Calculations on a Si atom (bonded to O and 3 C) of intact adsorbed SiMe3(OMe) on amorphous HfO2 with 6.7 OH per nm² (coverage 0.84 per nm²) with HSE06 ΔSCF on r2SCAN+rVV10 geometries (remark: not checked against measurements; one small patch, and a learned potential made the glass) yield a core-level Si 2p3/2 binding-energy shift (relative to Si bonded to O and 3 C in gaseous SiMe3(OMe)) of -0.40 eV.
With scalar-relativistic PBE0, we obtain for an isolated Ru⁰–Sb⁰ atom pair (lowest electronic state found, classical scattering by the repulsive part of the potential, by centre-of-mass energy) (remark: not checked against measurements) a momentum-transfer cross section (at 100 eV) of 5.34 Å², a momentum-transfer cross section (at 300 eV) of 3.44 Å², a momentum-transfer cross section (at 1000 eV) of 1.92 Å² and a momentum-transfer cross section (at 3000 eV) of 1.05 Å².
With ωB97M-V//ωB97X-D3(BJ), we obtain for the gas-phase dissociative electron attachment e⁻ + SiH2(OiPr) → SiH2 + OiPr⁻ (remark: not checked against measurements) a thermochemical threshold energy at 0 K of 1.91 eV.
Calculations on a Ga atom (bonded to 5 O; to 4 O without the defect; 3.48 Å from the defect) at an O vacancy (charge +2; the missing O was bonded to 1 In and 3 Zn; nearest metals Zn at 2.0 Å, In at 2.2 Å, Zn at 2.4 Å, Zn at 2.7 Å and Zn at 3.3 Å) in non-crystalline InGaZnO4 with r²SCAN (remark: not checked against measurements; a learned potential made the glass; includes a lasting rearrangement of the glass; without the cell's charged background, about 0.2 eV higher per unit of positive charge; with the core hole its sign may differ) yield an initial-state Ga 1s binding-energy shift (relative to its element's mean in the defect-free film) of -0.12 eV and an initial-state Ga 1s binding-energy shift (relative to the same atom without the defect) of 0.12 eV.
With ωB97M-V/SMD//B3LYP-D4, we obtain for the aqueous cleavage of the Ge-O bond of Ge(OH)3-OGe(OH)3 (a cluster model of GeO2) by HF (3 further explicit waters, etchant at 1 mol/L, associative path) (remark: this method missed its lab check) a Gibbs energy of the reactant complex relative to the separated reactants (25 °C) of 11.0 kJ/mol, a Gibbs energy of the first transition state relative to the separated reactants (Ge-F forms, 25 °C) of 32.7 kJ/mol, a Gibbs energy of the first intermediate relative to the separated reactants (adduct, 25 °C) of 19.6 kJ/mol, a Gibbs energy of the second intermediate relative to the separated reactants (adduct, 25 °C) of 8.2 kJ/mol, a Gibbs energy of the third transition state relative to the separated reactants (Ge-O breaks, 25 °C) of 19.4 kJ/mol and a Gibbs energy of the product complex relative to the separated reactants (25 °C) of 3.9 kJ/mol.
Calculations on the reaction Zr* + F* + CH3OH(g) → Zr(OCH3)* + HF(g) at a top Zr atom (originally bonded to already come out onto the surface, 6.4 Å from its site, and has 6 F) on F-terminated m-ZrO2(-111) (18.0 F nm⁻²) (in a rebuilt form of the surface, 1.33 nm² cell) with rev-vdW-DF2//r2SCAN+rVV10 (remark: not checked against measurements; includes a rearrangement of the surface; the surface has many rebuilt forms, and lower ones may exist; the surface is metastable, as it has a lower form) yield a reaction energy of the ligand's uptake of 0.46 eV.
With BEEF-vdW on rescaled rev-vdW-DF2 geometries, we obtain for the tetragonal MoSi2(110) surface (Mo/Si-terminated) containing one Ge-on-Mo point defect 4.6 Å deep (remark: the same calculation in rev-vdW-DF2 missed its lab check on pure metals) a substitution energy (Ge taken from solid Ge, Mo returned to solid Mo) of 5.08 eV.
Calculations on an N dangling bond bonded to two Si, close to the interface of Si3N4 on (001) Si (0.4 Å into the amorphous Si3N4 from interface 1) with r²SCAN (remark: one site in one model; the defect moves or rebonds away from this site; the same calculation in HSE06 missed its lab check) yield a transition level above valence band of Si (0/-1) of 0.34 eV.
Calculations on a Hf atom (in C3H7Cl2HfO; bonded to O and 2 Cl, and to 2 O of the surface) of the adsorbed product of the step O-HfCl3* + iPrOH → O-HfCl2(OiPr)* + HCl (earlier: HfCl4 binds at O-H and loses Cl as HCl) on low-cristobalite SiO2 (101) facet terminated by single silanols at 4.9/nm² (coverage 0.61 per nm²) with r2SCAN+rVV10 (remark: the product may have lower forms) yield a bond length Hf-O of 1.87 Å, a shortest bond length Hf-Cl of 2.39 Å, a longest bond length Hf-Cl of 2.40 Å, a shortest bond length Hf-O (to the surface) of 1.93 Å, a longest bond length Hf-O (to the surface) of 2.41 Å and a height above the adsorbate-free surface's top heavy atom of 1.3 Å.
With rev-vdW-DF2, we obtain for W(C6H6)2 adsorbed on W(110) a zero-point energy change on adsorption of -0.15 eV, a net Bader charge on the adsorbate of -0.66 e, a work function change on adsorption (one adsorbate per 1.78 nm²) of -1.01 eV and a highest harmonic wavenumber of the adsorbate of 3106 cm-1.
Calculations on the electron-induced loss of a singly charged chlorine cation from gas-phase MoH2Cl2 leaving neutral MoH2Cl and 2 free electrons with CCSD(T)//ωB97X-D3(BJ) (remark: not checked against measurements) yield a thermochemical threshold energy at 0 K of 16.87 eV.
Calculations on the band of the antisymmetric Si-Cl stretch of Cl bonded to Si (2 modes per cell) at the reacting site after the step SiCl2(g) + Cl* → SiCl3* (at a surface Ge atom next to Si) on (2×1) phase of Cl-covered Si(001) (2.4 nm² cell) with r2SCAN+rVV10 (remark: the product may have lower forms) yield a mean length of the stretching bonds of 2.032 Å and a Cartesian force constant between the bond's two atoms (along the bond) of 15.6 eV/Å².
Calculations on the reaction of adsorbed Ti(NH2)Cl2 to give adsorbed Ti(HCl)(NH)Cl on a slab of TiN(100) terminated by N/Ti with RPBE//rev-vdW-DF2 yield an activation barrier from the adsorbed reactant of 2.35 eV.
With a mean-field microkinetic model on rev-vdW-DF2 (worse than guessing on published processes), we obtain for Ru-on-Ru(0001) thermal ALD (Ru(PhEt)(chd) → N2O) (doses: 10 Pa for 2 s then 100 Pa for 10 s, with 5 s purges, PhEt: ethylbenzene, chd: 1,3-cyclohexadiene) (remark: this model missed its lab check; the model has no sink for the precursor's carbon, so any that stays limits growth; rests on which adsorbates are assumed to crowd each other; the precursor may go on decomposing, so the real window may end far lower; the film may be impure) a lowest temperature of the ALD window (scanned from 50 to 400 °C) of 325 °C.
With PBEsol ΔSCF on r2SCAN+rVV10 geometries, we obtain for a C atom (in C4H12HfO4; bonded to 3 H and O; C-O 1.39 Å; one of 3 alike) of reacted Hf(OMe)4 (turned into C4H12FHfO4 (with F from the slab, on Si)) on β-Si3N4(0001) with 6.0 F and 6.0 NH per nm² (coverage 0.67 per nm²) (remark: not checked against measurements; other products may be lower) a core-level C 1s binding-energy shift (relative to C bonded to 3 H and O in gaseous Hf(OMe)4) of -0.63 eV.
With r²SCAN, we obtain for polar orthorhombic (space group No. 29) Hf0.5Zr0.5O2 with Al on 6.25% of cation sites, compensating V_O on 1.56% and uncompensated V_O on 3.12% of O sites (stress-free, one quasi-random Hf15Zr15Al2O61 cell, single domain, axis 1 the long one and 3 along the polarization as counted from fluorite) (remark: not checked against measurements; uncertain, as one strain is very soft) a piezoelectric constant d33 of -3.2 pm/V, a piezoelectric constant d31 of -6.8 pm/V, a piezoelectric constant d32 of -0.3 pm/V, a piezoelectric constant d15 of -9.0 pm/V and a piezoelectric constant d24 of 12.8 pm/V.